Calculations on Ta₂In₂O₂BrCl₇ in No. 1 with r²SCAN+rVV10 (remark: doubtful) yield a me* of 0.87 mₑ.